Calculated properties

SevenNet-0 (machine-learned potential) run on HfLa2O5 (space group C2/c, No. 15) finished: formation enthalpy = -3.55 eV atom⁻¹
r²SCAN+D4 run on cubic diamond (C), uniaxial strain ε = -2.4% along [111] finished: lowest optical phonon frequency at Γ (imaginary shown as negative) = 1336 cm⁻¹, direction-averaged optical dielectric constant = 5.748, mean long-wavelength refractive index = 2.397, refractive index difference n_e − n_o = -0.057 [experiment: unstrained C (diamond, Fd-3m): electronic permittivity 5.7 (square of refractive index), refractive index 2.42 (average index); unstrained C (graphite, P63/mmc): size of the birefringence 0.5 (single crystal)]
revPBE0 run on Al6AsGaP6 (space group R3m, No. 160) finished: lowest optical phonon frequency at Γ (imaginary shown as negative) = 49.98 cm⁻¹
OFR2 run on Ru2Rh (space group P63/mmc) finished: average DOS within approximately ±0.2 eV of the Fermi level = 0.981 states/eV per atom
SevenNet-l3i5 (machine-learned potential) run on ordered CdS0.2Se0.6Te0.2 (space group R3m, No. 160) finished: bulk modulus K = 60 GPa
SevenNet-l3i5 (machine-learned potential) run on LaSc5O9 (space group Cm), -0.8% uniaxial strain along [010] finished: volume = 12.2 Å^3/atom
DFT-r2SCAN run on Ti3W (space group Immm, No. 71) finished: volume = 16.7 Å^3/atom
DFT-HSE06 run on Cs4Cd2Se3S (space group Cm) finished: formation enthalpy = -1.13 eV atom⁻¹
DFT-PBEsol run on Ba2AlNbO6 (space group Fm-3m) finished: bulk modulus K = 173 GPa
DFT-HSE06 run on V2W (space group Fd-3m, No. 227) (remark: doubtful: it includes the strain energy of another functional's geometry) finished: formation enthalpy = -0.10 eV atom⁻¹
SG4 run on Ta2NbC3 (space group Immm) finished: volume = 11.0 Å^3/atom
DFT-r2SCAN run on BrI4In4Tl (space group Immm, No. 71) finished: volume = 41.4 Å^3/atom